According to HSE06, Au at the Si position in 4H-carborundum (4H polytype, charge 0, spin 3/2, on the hexagonal site of Si, about C3v symmetry, nucleus: Si with 4 C at 1.85 to 1.89 Å, 3.11 Å from the atom with the most spin, mean of 6 alike) (remark: the isotropic part lacks core polarization) has a principal ²⁹Si hyperfine value (smallest in size) of 3.34 MHz, a principal ²⁹Si hyperfine value (middle in size) of 4.21 MHz and a principal ²⁹Si hyperfine value (largest in size) of 4.26 MHz.